We ran r2SCAN+rVV10 on the reaction N-H* + MoCp2H2 → N-MoH2(C5H5)* + CpH (MoCp2H2 = bis(cyclopentadienyl)dihydridomolybdenum) on a-Si3N4 surface bearing 4.3 NH2 groups and 4.3 NH groups per nm² (simulation cell cross-section 1.16 nm²) (remark: its edge-sharing tetrahedra may be unusually reactive; one patch of a glass that a learned potential made; the slab has a lower form) and found that its length of the new Mo-N bond in the product is 1.91 Å.

We ran r2SCAN+rVV10 on the reaction MoO2Cl2 → MoO2Cl* + Cl* (dissociative adsorption) on bare AlN(10-10) surface (periodic surface cell, 0.93 nm²) and found that its Mo-N bond length of the newly formed bond in the product is 1.83 Å and its Cl-Al bond length of the newly formed bond in the product is 2.17 Å.